DFT (r2SCAN) gives Ti$_{2}$Cr$_{2}$C$_{3}$ (C2/m) a shear modulus G of 137 GPa, an elastic modulus of 334 GPa, a Poisson's coefficient ν of 0.22, a volumetric mass density of 5.32 g/cc, a K of 197 GPa and a universal anisotropy of 0.63.